Calculated properties

Calculations on the gas-phase dissociation SnMe3(OMe)⁺ → SnMe3⁺ + OCH3 with ωB97M-V//ωB97X-D3(BJ) (remark: not checked against measurements) yield a ΔE of dissociation at 0 K of 1.22 eV.